Calculated properties

hybrid DFT (HSE06) predicts that rhombohedral KS₂Tb (space group R3̄m, No. 166) (remark: doubtful: the k-points may have missed a band edge, or a crossing of bands) has a calculated band-gap energy of 3.17 eV.
SG4 gives monoclinic CoSiZr (space group P2₁/m, No. 11) a calculated band-gap energy of 0.00 eV.
DFT (PBEsol) gives orthorhombic HfO₈SiSn₂ (space group Immm, No. 71) a calculated band-gap energy of 2.04 eV.
hybrid DFT (HSE06) predicts that a (101̄0) slab of hexagonal B₃Os₂ (space group P6₃/mmc, No. 194) (5.1 Å film) has a calculated band-gap energy of 0.00 eV.
hybrid DFT (HSE06) gives a (110) film of MgAg2Cu (about 11 Å thick, with Au for the outermost Ag) a calculated band-gap energy of 0.00 eV.
hybrid DFT (HSE06) gives a (110) slab of tetragonal PtTa₅W₄ (space group P4/mmm, No. 123) (9.1 Å film) a calculated band-gap energy of 0.00 eV.
hybrid DFT (HSE06) predicts that tetragonal AlSb (space group P4₂/mnm, No. 136) has a calculated band-gap energy of 1.35 eV. In experiments on AlSb (zincblende, F-43m), the band gap is 1.65 eV.
hybrid DFT (HSE06) gives a (100) slab of tetragonal MoNb₅Ti₂ (space group I4/mmm, No. 139) (4.6 Å film) a calculated band-gap energy of 0.00 eV.